First-principles data

According to r²SCAN, Cd2Br3Cl3 in C2 (at 0.5 GPa) has a low-frequency dielectric constant of 7.0.